Computed values

Crystal, Case, Functional, Remark, Result
gas-phase oxidative addition RhCp(CO) + CH3CH2I → Rh(C2H5)CpI(CO), -, ωB97X-D3(BJ), -, "q(Rh) (Hirshfeld, reactant 1) 0.22 e; R_C–I (reacting bond in reactant 2) 2.13 angstrom; C-I Mayer BO (reacting bond, reactant 2) 1.03; Hirshfeld charge q(C) at the reaction centre of the second reactant -0.08 e"
amorphous HfO2 with 6.7 OH per 100 Å² of surface, "HfI4 adsorbed on a full inhibitor layer of butylphosphonic acid (bound by BuPO3H2 + OH* → PC4H10O3* + H2O; 3.3 per nm²), less one molecule per cell,, in-plane cell area 1.19 nm², pressure of the gas 10 Pa", transition-state theory on HSE06-D3(BJ)//r2SCAN+rVV10, not checked against measurements; one patch of a glass that a learned potential made; with estimated vibrations, "common logarithm of the fraction of sites occupied by the intact molecule at equilibrium at 250 °C, disregarding reactions 0.0"
"1.3×10²¹ cm⁻³ Te-doped SiC (polytype 4H, P63mc, C-site dopant fraction 2.78%)", "periodic array of neutral dopants, site beside 4 Si (hexagonal), at the undoped r2SCAN lattice, site symmetry m, no spin-orbit coupling", HSE06 on r2SCAN geometries, "not checked against measurements; another form is close in energy, and other methods may prefer it", calculated lowest unoccupied minus highest occupied band energy in the doped supercell over the k-point set 0.713 eV
gas-phase ion-pair formation e⁻ + InMe(hfac) → InMe⁺ + hfac⁻ + e⁻, hfac: hexafluoroacetylacetonato, B2GP-PLYP-D3(BJ)//ωB97X-D3(BJ), not checked against measurements, thermochemical onset at 0 K 6.03 eV
GaN (gallium nitride), "K at the Ga position (K_Ga), 1E20 defects/cc, defect charge -2, free-carrier scattering off", PBEsol (partly with r2SCAN force constants) + T-matrix and Boltzmann transport, the same calculation in r2SCAN missed its lab check on dopants that give free carriers, average phonon-defect scattering rate at 1 THz due to the mass difference only 0.0092 ns⁻¹; average phonon-defect scattering rate at 1.5 THz due to the mass difference only 0.046 ns⁻¹; average phonon-defect scattering rate at 2 THz due to the mass difference only 0.15 ns⁻¹; average phonon-defect scattering rate at 3 THz due to the mass difference only 0.79 ns⁻¹; average phonon-defect scattering rate at 4 THz due to the mass difference only 3.5 ns⁻¹; average phonon-defect scattering rate at 6 THz due to the mass difference only 26 ns⁻¹
Si dangling bond with two Si and one O back bonds near the interface of Si(001) with an Al2O3/SiO2 stack, "d = 0.6 Å into Si, interface 1: upper Si(001)/SiO2", r2SCAN, one site in one model; the same calculation in HSE06 failed its lab check, defect effective U parameter centered on charge state 0 0.94 eV
the aqueous cleavage of the Si-Si bond of SiH(SiH3)(OH)-SiH3 (a cluster model of silicon) by HF, "3 further explicit waters, etchant at 1 mol/L, associative path", DLPNO-CCSD(T)/CBS//B3LYP-D4 plus ωB97M-V/SMD solvation, "this method missed its lab check; in ωB97M-V/SMD it lies below a neighboring minimum, so is no barrier from that side", ΔG(separated reactants → TS1) for Si-F formation with 2 H transfers at 25 °C 74.9 kJ/mol
gaseous SnCpCl3, name: trichloro(cyclopentadienyl)tin, ωB97X-D3(BJ), -, ZPE 2.390 eV